{"compound": "Hf2GeN", "space_group": "P63/mmc", "method": "r²SCAN", "ρ [g cm⁻³]": 12.13, "formation energy ΔEcp relative to the most competing phases [meV/atom]": 119, "E_coh [eV per atom]": 6.53, "density of states at the Fermi energy [per eV per atom]": 0.34}